When HgIn$_6$Te$_4$ (P$\bar{1}$) is calculated with r2SCAN+rVV10, the mean Hg Bader volume is 31.7 Å³, the mean In Bader volume is 25.4 Å³ and the mean Te Bader volume is 37.6 Å³.

When MnCo$_2$Ni$_5$ (Fmm2) is calculated with r²SCAN, the mean Mn Bader volume is 10.0 Å³, the mean Co Bader volume is 10.8 Å³ and the mean Ni Bader volume is 11.2 Å³.

We ran r²SCAN on YbZn$_2$ (Imma) and found that its mean Yb Bader volume is 17.4 Å³ and its mean Zn Bader volume is 20.7 Å³.

When Fe$_2$Co$_3$Ir$_4$ (C2/m) is calculated with r²SCAN, the mean Fe Bader volume is 10.5 Å³, the mean Co Bader volume is 10.4 Å³ and the mean Ir Bader volume is 15.8 Å³.

We ran r²SCAN on DyFe2SiC (Cmcm) and found that its mean Dy Bader volume is 14.4 Å³, its mean Fe Bader volume is 12.2 Å³, its mean Si Bader volume is 16.1 Å³ and its mean C Bader volume is 12.7 Å³.

We ran r²SCAN on MnRu5Al6 (Immm) and found that its mean Mn Bader volume is 13.1 Å³, its mean Ru Bader volume is 23.0 Å³ and its mean Al Bader volume is 5.5 Å³.

When SrLaAsTe (R3m) is calculated with r2SCAN+rVV10, the mean Sr Bader volume is 20.3 Å³, the mean La Bader volume is 23.5 Å³, the mean As Bader volume is 40.9 Å³ and the mean Te Bader volume is 47.5 Å³.

When Sc2Ag2Ga3 (Cmcm) is calculated with r²SCAN, the mean Sc Bader volume is 12.7 Å³, the mean Ag Bader volume is 21.5 Å³ and the mean Ga Bader volume is 20.7 Å³.

When CaScAuZn (P4mm) is calculated with r²SCAN, the mean Ca Bader volume is 14.6 Å³, the mean Sc Bader volume is 11.7 Å³, the mean Au Bader volume is 31.4 Å³ and the mean Zn Bader volume is 27.4 Å³.

When Ba$_7$Ag$_4$Au (Cm) is calculated with r²SCAN, the mean Ba Bader volume is 37.6 Å³, the mean Ag Bader volume is 51.6 Å³ and the mean Au Bader volume is 48.7 Å³.

We ran r²SCAN on MoFeRh$_2$ (I4/mmm) and found that its mean Mo Bader volume is 13.3 Å³, its mean Fe Bader volume is 10.7 Å³ and its mean Rh Bader volume is 15.6 Å³.

When Cs$_2$MnF$_6$ (Fm$\bar{3}$m) is calculated with r2SCAN+U, the mean Cs Bader volume is 34.8 Å³, the mean Mn Bader volume is 6.1 Å³ and the mean F Bader volume is 15.5 Å³.

When MgS$_2$ (Pa$\bar{3}$) is calculated with r²SCAN, the mean Mg Bader volume is 5.7 Å³ and the mean S Bader volume is 25.6 Å³.

We ran r²SCAN on PbLuCuSeS$_2$ (Cmcm) and found that its mean Pb Bader volume is 24.0 Å³, its mean Lu Bader volume is 13.8 Å³, its mean Cu Bader volume is 13.0 Å³, its mean Se Bader volume is 28.1 Å³ and its mean S Bader volume is 27.2 Å³.

When YFeCoSi$_2$ (I$\bar{4}$m2) is calculated with r²SCAN, the mean Y Bader volume is 14.2 Å³, the mean Fe Bader volume is 13.8 Å³, the mean Co Bader volume is 14.1 Å³ and the mean Si Bader volume is 15.7 Å³.

We ran r²SCAN on GeV$_4$Te$_4$S$_4$ (F$\bar{4}$3m) and found that its mean Ge Bader volume is 20.6 Å³, its mean V Bader volume is 10.5 Å³, its mean Te Bader volume is 33.5 Å³ and its mean S Bader volume is 29.0 Å³.

When BaBi$_4$O$_6$Br$_2$ (I4/mmm) is calculated with r2SCAN+rVV10, the mean Ba Bader volume is 23.1 Å³, the mean Bi Bader volume is 20.9 Å³, the mean O Bader volume is 14.0 Å³ and the mean Br Bader volume is 31.8 Å³.

When BaTm$_2$S$_4$ (Pnma) is calculated with r2SCAN+rVV10, the mean Ba Bader volume is 25.3 Å³, the mean Tm Bader volume is 14.4 Å³ and the mean S Bader volume is 29.5 Å³.

When CuAuGa (Ama2) is calculated with r²SCAN, the mean Cu Bader volume is 12.0 Å³, the mean Au Bader volume is 19.5 Å³ and the mean Ga Bader volume is 12.9 Å³.

When SrFe$_2$Ga$_9$ (P6/mmm) is calculated with r²SCAN, the mean Sr Bader volume is 19.9 Å³, the mean Fe Bader volume is 13.2 Å³ and the mean Ga Bader volume is 17.9 Å³.

When Sr5Cr3O12F (P21) is calculated with r2SCAN+U, the mean Sr Bader volume is 16.9 Å³, the mean Cr Bader volume is 7.6 Å³, the mean O Bader volume is 16.0 Å³ and the mean F Bader volume is 19.2 Å³.

When Au2SnTe (P21/m) is calculated with r2SCAN+rVV10, the mean Au Bader volume is 23.5 Å³, the mean Sn Bader volume is 20.6 Å³ and the mean Te Bader volume is 27.5 Å³.

When La2Rh4InGe3 (P-4m2) is calculated with r²SCAN, the mean La Bader volume is 21.1 Å³, the mean Rh Bader volume is 20.4 Å³, the mean In Bader volume is 17.9 Å³ and the mean Ge Bader volume is 17.0 Å³.

We ran r²SCAN on Sc2FeCuC (P4/mmm) and found that its mean Sc Bader volume is 11.0 Å³, its mean Fe Bader volume is 15.9 Å³, its mean Cu Bader volume is 23.9 Å³ and its mean C Bader volume is 13.2 Å³.